Q: What does r2SCAN+rVV10 with HSE06 band edges give for O vacancy in Ta2Mo2O11 [R-3m] (site 18h at 0.16 0.84 0.08) (remark: further charges may be stable)?
A: The zero phonon line (hole capture at charge +1) is 3.30 eV, the relaxation energy (hole capture at charge +1) is 1.23 eV, the mean phonon energy (hole capture at charge +1) is 83 meV, the lower bound on the Huang Rhys factor (hole capture at charge +1) is 14.9, the classical barrier to nonradiative capture (hole capture at charge +1) is 0.87 eV and the emission peak if radiative (hole capture at charge +1) is 2.07 eV.

Q: What does r2SCAN with HSE06 band edges give for C on O's site in Ba5Pt2O9 [P321] (site 3f at 0.15 0 0.5)?
A: The zero phonon line (electron capture at charge 0) is 2.00 eV, the relaxation energy (electron capture at charge 0) is 0.67 eV, the mean phonon energy (electron capture at charge 0) is 61 meV, the lower bound on the Huang Rhys factor (electron capture at charge 0) is 11.0, the classical barrier to nonradiative capture (electron capture at charge 0) is 0.66 eV and the emission peak if radiative (electron capture at charge 0) is 1.33 eV.

Task: estimate the r2SCAN+rVV10 with HSE06 band edges result for a Sn-on-Ba antisite in barium tin telluride (Ba5SnTe6) [C2/m] (4g (0, 0.33, 0)) (remark: further charges may be stable).
Answer: zero phonon line (electron capture at charge +1) 1.90 eV, relaxation energy (electron capture at charge +1) 0.49 eV, mean phonon energy (electron capture at charge +1) 11 meV, lower bound on the Huang Rhys factor (electron capture at charge +1) 46.3, classical barrier to nonradiative capture (electron capture at charge +1) 1.03 eV and emission peak if radiative (electron capture at charge +1) 1.42 eV

Task: estimate the r2SCAN with HSE06 band edges result for interstitial Ga in barium gallium tin hydride (BaGaSnH) [P3m1] (remark: further charges may be stable).
Answer: zero phonon line (electron capture at charge +2) 0.61 eV, relaxation energy (electron capture at charge +2) 0.19 eV, mean phonon energy (electron capture at charge +2) 59 meV, classical barrier to nonradiative capture (electron capture at charge +2) 0.24 eV, emission peak if radiative (electron capture at charge +2) 0.42 eV and emission width at 300 K (electron capture at charge +2) 0.28 eV

Task: estimate the r2SCAN with HSE06 band edges result for a vacancy on the O sublattice in lanthanum aluminum oxide (La4Al2O9) [P2_1/c] (4e (0.43, 0, 0.11)) (remark: further charges may be stable).
Answer: zero phonon line (hole capture at charge +1) 3.55 eV, relaxation energy (hole capture at charge +1) 0.89 eV, mean phonon energy (hole capture at charge +1) 47 meV, lower bound on the Huang Rhys factor (hole capture at charge +1) 18.9, classical barrier to nonradiative capture (hole capture at charge +1) 1.99 eV and emission peak if radiative (hole capture at charge +1) 2.66 eV

Task: estimate the r2SCAN with HSE06 band edges result for an interstitial H atom in geikielite (MgTiO3) [R-3].
Answer: zero phonon line (hole capture at charge 0) 4.14 eV, relaxation energy (hole capture at charge 0) 0.98 eV, mean phonon energy (hole capture at charge 0) 75 meV, lower bound on the Huang Rhys factor (hole capture at charge 0) 13.1, classical barrier to nonradiative capture (hole capture at charge 0) 2.52 eV and emission peak if radiative (hole capture at charge 0) 3.15 eV

Q: What does DD-RSH-CAM give for substitutional Sn on the Y site in cubic Y2O3 [Ia-3] (8a position with (x, y, z) = (0, 0, 0))?
A: The zero phonon line (hole capture at charge -2) is 6.34 eV, the relaxation energy (hole capture at charge -2) is 1.47 eV, the mean phonon energy (hole capture at charge -2) is 42 meV, the lower bound on the Huang Rhys factor (hole capture at charge -2) is 35.2, the classical barrier to nonradiative capture (hole capture at charge -2) is 4.03 eV and the emission peak if radiative (hole capture at charge -2) is 4.87 eV.

Task: estimate the r2SCAN with HSE06 band edges result for Mg on Sc's site in KScO2 [R-3m] (remark: further charges may be stable).
Answer: zero phonon line (electron capture at charge 0) 4.31 eV, relaxation energy (electron capture at charge 0) 1.18 eV, mean phonon energy (electron capture at charge 0) 55 meV, lower bound on the Huang Rhys factor (electron capture at charge 0) 21.5, classical barrier to nonradiative capture (electron capture at charge 0) 2.06 eV and emission peak if radiative (electron capture at charge 0) 3.13 eV

Q: What does r2SCAN with HSE06 band edges give for a vacancy on the O sublattice in P2Te2O9 [Cc] (4a position with (x, y, z) = (0.07, 0.09, 0.17))?
A: The zero phonon line (electron capture at charge +1) is 2.73 eV, the relaxation energy (electron capture at charge +1) is 2.19 eV, the mean phonon energy (electron capture at charge +1) is 32 meV, the lower bound on the Huang Rhys factor (electron capture at charge +1) is 68.8 and the classical barrier to nonradiative capture (electron capture at charge +1) is 0.03 eV.

Q: What does r2SCAN with HSE06 band edges give for an interstitial H atom in SrCuScSe2S [Cmcm]?
A: The zero phonon line (hole capture at charge -1) is 1.01 eV, the relaxation energy (hole capture at charge -1) is 0.53 eV, the mean phonon energy (hole capture at charge -1) is 58 meV, the lower bound on the Huang Rhys factor (hole capture at charge -1) is 9.1, the classical barrier to nonradiative capture (hole capture at charge -1) is 0.11 eV and the emission peak if radiative (hole capture at charge -1) is 0.48 eV.

Task: estimate the r2SCAN with HSE06 band edges result for substitutional Nb on the Si site in BeSiAsP [Cc].
Answer: zero phonon line (electron capture at charge +1) 1.25 eV, relaxation energy (electron capture at charge +1) 0.10 eV, emission peak if radiative (electron capture at charge +1) 1.16 eV and emission width at 300 K (electron capture at charge +1) 0.17 eV

Q: What does r2SCAN+rVV10 with HSE06 band edges give for interstitial Te in MgCdTe2 [Pmn21] (remark: further charges may be stable)?
A: The zero phonon line (electron capture at charge +1) is 2.09 eV, the relaxation energy (electron capture at charge +1) is 0.24 eV, the mean phonon energy (electron capture at charge +1) is 22 meV, the lower bound on the Huang Rhys factor (electron capture at charge +1) is 11.0, the classical barrier to nonradiative capture (electron capture at charge +1) is 3.56 eV and the emission peak if radiative (electron capture at charge +1) is 1.85 eV.

Task: estimate the r2SCAN+rVV10 with HSE06 band edges result for N on S's site in beta-GaS [P63/mmc].
Answer: zero phonon line (electron capture at charge 0) 1.82 eV, relaxation energy (electron capture at charge 0) 0.24 eV, mean phonon energy (electron capture at charge 0) 33 meV, lower bound on the Huang Rhys factor (electron capture at charge 0) 7.2, classical barrier to nonradiative capture (electron capture at charge 0) 2.66 eV and emission peak if radiative (electron capture at charge 0) 1.59 eV

Task: estimate the HSE06 result for a Se-on-Zn antisite in ordered Mg0.125Zn0.875Se [F-43m] (on the 4b lattice site at 0.5, 0.5, 0.5).
Answer: zero phonon line (electron capture at charge +1) 1.86 eV, relaxation energy (electron capture at charge +1) 0.49 eV, mean phonon energy (electron capture at charge +1) 23 meV, lower bound on the Huang Rhys factor (electron capture at charge +1) 21.7, classical barrier to nonradiative capture (electron capture at charge +1) 0.96 eV and emission peak if radiative (electron capture at charge +1) 1.37 eV

Q: What does r2SCAN with HSE06 band edges give for Cl on O's site in Lu2O2(O2) [C2/m] (site 4i at 0.4 0 0.55)?
A: The zero phonon line (electron capture at charge 0) is 3.01 eV, the relaxation energy (electron capture at charge 0) is 1.34 eV, the mean phonon energy (electron capture at charge 0) is 52 meV, the lower bound on the Huang Rhys factor (electron capture at charge 0) is 25.5, the classical barrier to nonradiative capture (electron capture at charge 0) is 0.52 eV and the emission peak if radiative (electron capture at charge 0) is 1.67 eV.

Q: What does r2SCAN with HSE06 band edges give for F on O's site in AuAsOS [P21] (site 2a at 0.08 -0.08 0.47)?
A: The zero phonon line (hole capture at charge 0) is 1.47 eV, the relaxation energy (hole capture at charge 0) is 0.32 eV, the mean phonon energy (hole capture at charge 0) is 51 meV, the classical barrier to nonradiative capture (hole capture at charge 0) is 1.04 eV, the emission peak if radiative (hole capture at charge 0) is 1.15 eV and the emission width at 300 K (hole capture at charge 0) is 0.35 eV.

Q: What does r2SCAN with HSE06 band edges give for substitutional Co on the Ga site in zinc indium gallium oxide (ZnInGaO4) [R3m]?
A: The zero phonon line (electron capture at charge +1) is 1.83 eV, the relaxation energy (electron capture at charge +1) is 1.07 eV, the mean phonon energy (electron capture at charge +1) is 50 meV, the lower bound on the Huang Rhys factor (electron capture at charge +1) is 21.7, the classical barrier to nonradiative capture (electron capture at charge +1) is 0.13 eV and the emission peak if radiative (electron capture at charge +1) is 0.76 eV.

Q: What does r2SCAN+rVV10 with HSE06 band edges give for a P-on-Ga antisite in ordered In0.875Ga0.125P [F-43m] (remark: further charges may be stable)?
A: The zero phonon line (electron capture at charge +2) is 0.77 eV, the relaxation energy (electron capture at charge +2) is 0.20 eV, the mean phonon energy (electron capture at charge +2) is 30 meV, the lower bound on the Huang Rhys factor (electron capture at charge +2) is 6.9, the classical barrier to nonradiative capture (electron capture at charge +2) is 0.40 eV and the emission peak if radiative (electron capture at charge +2) is 0.57 eV.

Task: estimate the r2SCAN with HSE06 band edges result for a vacancy on the O sublattice in barium molybdenum oxide (Ba3MoO6) [C2/m] (Wyck. 4i, x/a = 0.3, y/b = 0, z/c = 0.2) (remark: further charges may be stable; The perfect crystal gains by a distortion that a defect or a carrier set off in another calculation, so it is probably unstable at 0 K, and these numbers are for the undistorted form).
Answer: zero phonon line (hole capture at charge +1) 3.08 eV, relaxation energy (hole capture at charge +1) 0.70 eV, mean phonon energy (hole capture at charge +1) 81 meV, lower bound on the Huang Rhys factor (hole capture at charge +1) 8.7, classical barrier to nonradiative capture (hole capture at charge +1) 2.02 eV and emission peak if radiative (hole capture at charge +1) 2.38 eV

Task: estimate the r2SCAN with HSE06 band edges result for a vacancy on the Ga sublattice in gallium phosphide (GaP) (remark: further charges may be stable).
Answer: zero phonon line (hole capture at charge 0) 1.20 eV, relaxation energy (hole capture at charge 0) 0.34 eV, mean phonon energy (hole capture at charge 0) 24 meV, lower bound on the Huang Rhys factor (hole capture at charge 0) 13.9, classical barrier to nonradiative capture (hole capture at charge 0) 0.55 eV and emission peak if radiative (hole capture at charge 0) 0.86 eV

Q: What does r2SCAN with HSE06 band edges give for C on N's site in Ca3N2 [R-3c] (remark: further charges may be stable)?
A: The zero phonon line (hole capture at charge -1) is 1.48 eV, the relaxation energy (hole capture at charge -1) is 0.46 eV, the mean phonon energy (hole capture at charge -1) is 36 meV, the lower bound on the Huang Rhys factor (hole capture at charge -1) is 12.9, the classical barrier to nonradiative capture (hole capture at charge -1) is 0.56 eV and the emission peak if radiative (hole capture at charge -1) is 1.02 eV.

Q: What does r2SCAN+rVV10 with HSE06 band edges give for a vacancy on the Se sublattice in barium yttrium silver selenide (BaYAgSe3) [Cmcm] (Wyck. 8f, x/a = 0, y/b = 0.36, z/c = 0.05) (remark: further charges may be stable)?
A: The zero phonon line (electron capture at charge +1) is 1.04 eV, the relaxation energy (electron capture at charge +1) is 0.52 eV, the mean phonon energy (electron capture at charge +1) is 15 meV, the lower bound on the Huang Rhys factor (electron capture at charge +1) is 35.5, the classical barrier to nonradiative capture (electron capture at charge +1) is 0.13 eV and the emission peak if radiative (electron capture at charge +1) is 0.52 eV.

Q: What does r2SCAN with HSE06 band edges give for a vacancy on the Te sublattice in Cu2CdSiTeSe3 [Cm]?
A: The zero phonon line (electron capture at charge +2) is 0.85 eV, the relaxation energy (electron capture at charge +2) is 0.58 eV, the mean phonon energy (electron capture at charge +2) is 10 meV, the lower bound on the Huang Rhys factor (electron capture at charge +2) is 60.5 and the classical barrier to nonradiative capture (electron capture at charge +2) is 0.03 eV.

Task: estimate the r2SCAN+rVV10 with HSE06 band edges result for Se on W's site in W2SeS3 [Pm] (site 1a at 0 0 0).
Answer: zero phonon line (electron capture at charge 0) 0.77 eV, relaxation energy (electron capture at charge 0) 0.03 eV, emission peak if radiative (electron capture at charge 0) 0.74 eV and emission width at 300 K (electron capture at charge 0) 0.10 eV